r²SCAN gives tetragonal LaIr3PtBe4 (I4mm) a bulk modulus B0 of 160 GPa.
r²SCAN gives cadmium thiogallate (CdGa2S4) a bulk modulus B0 of 44 GPa.
PBE predicts that orthorhombic Ti2ZnB2 (Cmmm) has a bulk modulus B0 of 166 GPa.
r2SCAN+rVV10 predicts that tetragonal CaAu2O4 (I41/a) has a bulk modulus B0 of 121 GPa.
r²SCAN gives Li2ZnGe3 (P3m1) a bulk modulus B0 of 59 GPa.
r²SCAN gives monoclinic KNb(PO4)2 (C2/m) a bulk modulus B0 of 33 GPa.
r²SCAN predicts that tetragonal ZrInGeTe (P4/nmm) has a bulk modulus B0 of 61 GPa.
r²SCAN predicts that Gd3TlC (Pm-3m) has a bulk modulus B0 of 76 GPa.
r²SCAN gives rhombohedral LiPd6B (R-3) a bulk modulus B0 of 144 GPa.
r²SCAN predicts that Sc2IrGa8 (P4/mmm) (no spin) has a bulk modulus B0 of 96 GPa.
r²SCAN gives tetragonal Li3SbO4 (I4/mmm) a bulk modulus B0 of 98 GPa.
r²SCAN gives hexagonal Na3La3SnGe2 (P-62m) a bulk modulus B0 of 45 GPa.
r²SCAN gives MnBe4P (F-43m) a bulk modulus B0 of 153 GPa.
PBE predicts that rhombohedral ordered Zr0.2Ti0.8N (R-3m) has a bulk modulus B0 of 268 GPa.
r2SCAN+rVV10 gives monoclinic CsPb2InO6 (C2/m) a bulk modulus B0 of 48 GPa.
r²SCAN predicts that trigonal Ni3ZnAl2 (P-3m1) has a bulk modulus B0 of 174 GPa.
r²SCAN gives monoclinic VMo2C2 (Cm) a bulk modulus B0 of 261 GPa.
r²SCAN predicts that GdYZr3N5 (R3m) has a bulk modulus B0 of 222 GPa.
r²SCAN gives Sr2YTaO6 (P21/c) a bulk modulus B0 of 150 GPa.
r²SCAN gives Ta3W5Ni4 (P4/mmm) a bulk modulus B0 of 268 GPa.
r²SCAN gives hexagonal RbTi3PbBi4 (P6/mmm) (spin-restricted) a bulk modulus B0 of 26 GPa.
PBE gives cubic LiCuAl2 (Fm-3m) a bulk modulus B0 of 79 GPa.
r2SCAN+rVV10 predicts that Li5AuBi2 (I-42d) has a bulk modulus B0 of 35 GPa.
r²SCAN gives orthorhombic Ca3MnFe2O8 (Pmn21) a bulk modulus B0 of 155 GPa.